Calculated properties

With DFT (r2SCAN), we obtain for FeAuBi4 [P2/m] (remark: doubtful: it includes the strain energy of another functional's geometry) a ΔHf of 0.20 eV per atom.
With PBEsol+D3, we obtain for hexagonal BiBa [P6₃/mmc] (remark: doubtful: it includes the strain energy of another functional's geometry) a ΔHf of -0.86 eV per atom.
Calculations on trigonal Pt₈Co₂MnFe [P3̄1m] with DFT (r2SCAN) yield a ΔHf of -0.20 eV per atom.
Calculations on C26H12Cl4GaTe14 [P21/m] with r²SCAN+D3(BJ) yield a ΔHf of 0.22 eV per atom.
With OFR2, we obtain for rhombohedral FeK₂Se₂O₆ [R3̄m] (remark: doubtful: it includes the strain energy of another functional's geometry) a ΔHf of -1.26 eV per atom.
Calculations on cubic Ni₃Se₄ (trinickel tetraselenide) [Fd3̄m] with DFT (r2SCAN) yield a ΔHf of -0.36 eV per atom.
With DFT (PBEsol), we obtain for rhombohedral Ga₅As₂Sb₃ [R3m] a ΔHf of -0.17 eV per atom.
With BEEF-vdW, we obtain for Pb4Zn2Se5Te [P3m1] a ΔHf of -0.46 eV per atom.
With DFT (r2SCAN), we obtain for rhombohedral Pt₃PdSc₄ [R3̄m] a ΔHf of -1.24 eV per atom.
With PET-OMat-S (machine-learned potential), we obtain for tetragonal ZnFe₆Ge [P4/mmm] a ΔHf of -0.05 eV per atom.
With SCAN, we obtain for trigonal Co₂VW₂Si₄ [P3m1] (remark: doubtful: it includes the strain energy of another functional's geometry) a ΔHf of -0.04 eV per atom.
With SG4, we obtain for triclinic SnCd₂Pb₂Se₅ [P1̄] (P-1 order with 50% unlike pairs) (remark: doubtful: it includes the strain energy of another functional's geometry) a ΔHf of -0.48 eV per atom.
With vdW-DF-cx, we obtain for trigonal MoV₂S₂Se₄ [P3m1] (remark: doubtful: it includes the strain energy of another functional's geometry) a ΔHf of -0.89 eV per atom.
Calculations on HfTi3Si2 [Fmm2] with DFT (PBEsol) yield a ΔHf of -0.72 eV per atom.
Calculations on γ-molybdenum monocarbide [P6̄m2] with DFT (r2SCAN) yield a ΔHf of -0.21 eV per atom. In experiments on it, the formation enthalpy is -8.4 kJ/mol (simple hexagonal, 298 K).
Calculations on orthorhombic SnHgLi₂S₂Te₂ [Ama2] with DFT-LDA (remark: doubtful: it includes the strain energy of another functional's geometry) yield a ΔHf of -0.53 eV per atom.
With DFT-LDA, we obtain for monoclinic Mo₂SSe₃ [P2₁/m] (remark: doubtful: it includes the strain energy of another functional's geometry) a ΔHf of -0.82 eV per atom.
With MACE-MPA-0 (machine-learned potential), we obtain for Zn8SeTe7 [R3m] a ΔHf of -0.51 eV per atom.
Calculations on CoNi2In3 [P-3m1] with RPA@PBEsol (remark: doubtful: it includes the strain energy of another functional's geometry) yield a ΔHf of -0.05 eV per atom.
Calculations on orthorhombic Bi₂SnBa₂ [Cmc2₁] with DFT (PBEsol) yield a ΔHf of -0.74 eV per atom.
Calculations on tetragonal CdMnSc₂C [P4/mmm] with DFT-LDA (remark: doubtful: it includes the strain energy of another functional's geometry) yield a ΔHf of -0.32 eV per atom.
With DFT (r2SCAN), we obtain for hexagonal CoZr₃Hf₃Sb₂ [P6̄2m] a ΔHf of -0.61 eV per atom.
With rMS-RPBEl, we obtain for orthorhombic GaHgTiMg [Pmmm] a ΔHf of -0.28 eV per atom.
With AM05, we obtain for monoclinic C₂H₆Mg [P2₁/c] (remark: doubtful: it includes the strain energy of another functional's geometry) a ΔHf of -0.02 eV per atom.